We ran DFT (r2SCAN) on a (0001)-oriented surface of ilmenite-type SnMgO3 (space group R-3) and found that its E_surf is 1.1 J/m^2.
We ran DFT (r2SCAN) on VBeS3 (space group Cmc21) and found that its TD-DFT optical penetration depth δ_p at λ = 30.4 nm is 172.0 nm, its TD-DFT optical penetration depth δ_p at λ = 58.4 nm is 18.1 nm, its R(30.4 nm) from TDDFT is 0.10 % and its R(58.4 nm) from TDDFT is 7.9 %.
When AgErTe2 (space group P-421m) (temperature: 300) is calculated with hybrid DFT (HSE06), the κ_L along the highest-κ_L direction (BTE, HSE06, 300 K) is 1.23 W/(m·K), the κ_L,avg (300 K, isotopically pure, BTE, HSE06) is 1.23 W/(m·K), the τ_4ph⁻¹/τ_tot⁻¹ for heat-carrying phonons at T = 300 K (HSE06, Boltzmann equation) is 11.0 %, the MFP below which phonons contribute 50% of κ_lat at 300 K (HSE06, BTE) is 32.2 nm, the lattice thermal conductivity along the a axis at 300 K from the Boltzmann transport equation with HSE06 is 1.23 W/(m·K) and the lattice contribution to the thermal conductivity along b at 300 K (Boltzmann transport, HSE06 hybrid functional) is 1.23 W/(m·K).
We ran DFT (r2SCAN) on Zn3Co2Ti3 (space group R-3m) and found that its bulk modulus B is 129 GPa.